We ran r²SCAN on CoCs2S2F (P-3m1, No. 164) (+2.25% [0001] uniaxial strain, lateral dimensions fixed) and found that its E(ε) − E(0) is 3.586 meV per atom and its uniaxial stress (tension positive) is 2.277 GPa.

We ran SevenNet-l3i5+D3(BJ) (machine-learned potential) on CuAu-ordered copper indium sulfide ((110)-plane biaxial strain: +3%) and found that its E(ε) − E(0) is 6.649 meV per atom and its average in-plane normal stress (+ tensile, − compressive) is 1.657 GPa.

When Ga2AgLiTe4 (I-4, No. 82) (+3.6% [110] uniaxial strain, lateral dimensions fixed) is calculated with vdW-DF3-opt1, the E(ε) − E(0) is 6.412 meV per atom and the uniaxial stress (tension positive) is 1.992 GPa.

When tetragonal silicon disulfide (+1.6% (100) biaxial strain, out-of-plane dimension fixed) is calculated with r²SCAN, the E(ε) − E(0) is 2.758 meV per atom and the average in-plane normal stress (+ tensile, − compressive) is 1.300 GPa.